Computed values

compound	symmetry	case	functional	remark	substitution energy E_sub [eV]
Al6P2As3Sb	P3m1	Se substituting for As (site 3 of 3), 1 in 12	SCAN+rVV10	doubtful: it includes the strain energy of another functional's geometry	0.61
PtPd₂Au	C2/m	Ag_{Au} defect, 1 in 9	HSE	-	-0.09
Mg₂Pb₃S₃Se₂	C2/m	As_{S} defect (next to 3 Mg and 3 Pb), 1 in 9	GAM	doubtful: the cells may differ in a second way, such as a distortion that only some of them made, so their differences needn't come from the stated change	2.02
Sc₅O₂	P1̄	Mo_{Sc} defect (site 3 of 3), 1 in 20	BLYP	doubtful: it includes the strain energy of another functional's geometry	1.47
CdAl₂Te₄	P4̄2m	Ge_{Al} defect, 1 in 8	rev-vdW-DF2	doubtful: it includes the strain energy of another functional's geometry	1.50
Heusler FeCo₂Ge	-	Ti_{Fe} defect, 1 in 8	r²SCAN	-	-0.90
tellurium(VI) oxide (TeO₃)	-	N_{O} defect in a sheet, 1 in 24	GGA-PBEsol	-	4.57
cubic WSnO₄	-	Al_{Sn} defect, 1 in 4	rSCAN	doubtful: it includes the strain energy of another functional's geometry	-0.81
potassium manganese trichloride (KMnCl₃)	I4/mcm	Br_{Cl} defect (2-fold site), 1 in 24	HSE	-	0.43
MgRhCo2C	Pmmm	Li substituting for Mg, 1 in 6	HSE	doubtful: it includes the strain energy of another functional's geometry	0.73
La3RuIn	R3c	Pb substituting for In, 1 in 6	r²SCAN	-	-0.45
V2W	Fd-3m	Cr substituting for V, 1 in 16	GGA-PBEsol	-	0.10
bixbyite indium sesquioxide	-	Ni_{In} defect (site 1 of 2), 1 in 16	vdW-DF-cx	doubtful: it includes the strain energy of another functional's geometry	2.96
ordered In₀.₅Al₀.₅As	Amm2	Sn_{In} defect (8-fold site), 1 in 12	r²SCAN	-	0.32
In4Ga2P3Sb3	P1	Al substituting for In (site 2 of 2), 1 in 8	r²SCAN+rVV10+SOC	doubtful: it includes the strain energy of another functional's geometry	-0.29
TiSn₃S₆Se₂	R3̄m	Sb_{Se} defect, 1 in 4	GGA-PBEsol	-	1.05
D022 TaPd₃	-	Lu_{Pd} defect (site 1 of 2), 1 in 27	GGA-PBEsol	-	1.21
Hf₂CoCu₃Al₂	P3m1	Cd_{Cu} defect (next to 3 Al, 3 Co, 1 Cu and 4 Hf), 1 in 12	SOGGA11	-	1.15
Mn₂Co₂₁B₆	Fm3̄m	Ni_{Co} defect (3-fold site), 1 in 21	GGA-PBEsol	-	-0.08
Ca₄Cu₃Al	Pmm2	Li_{Cu} defect (site 1 of 3), 1 in 12	PET-OMAD-S (machine-learned potential)	-	0.33
ScSbSeTe₂	-	Bi_{Se} defect in a sheet, 1 in 4	GGA-PBEsol	-	2.44
dirhodium trioxide(II)	-	S_{O} defect (site 1 of 2), 1 in 24	HSE	-	1.90
BaSrMgIn	F-43m	Ag substituting for Mg, 1 in 8	GGA-PBEsol	doubtful	-0.13
WSi	P4/nmm	Ge_{Si} defect, 1 in 16	HSE	-	0.78
chalcopyrite zinc tin diphosphide	-	Pd_{Zn} defect, 1 in 8	r²SCAN	doubtful	1.12
BaBOF3	P21/c	Cl substituting for F (site 1 of 3), 1 in 24	r²SCAN	doubtful: the cell isn't fully relaxed	3.10
W₃Si₅C₈	Pm	N_{C} defect (site 6 of 8), 1 in 16	TM	doubtful: it includes the strain energy of another functional's geometry	-1.01
γ-tellurium(IV) oxide	-	As_{O} defect (next to 1 Te), 1 in 16	GGA-PBEsol	-	4.14
zincite (zinc monoxide)	-	Ta_{Zn} defect, 1 in 18	GGA-PBEsol	-	0.87
Sc7BCl12	R-3	Hf substituting for Sc (next to 6 Cl), 1 in 14	r²SCAN+D3(BJ)-ATM	-	2.10
Ba₂TiTaO₆	Fm3̄m	W_{Ta} defect, 1 in 4	r²SCAN	doubtful	2.97
half-Heusler TaCoSn	F-43m	Mo substituting for Ta, 1 in 8	PET-OMat-S+D3(BJ) (machine-learned potential)	-	1.10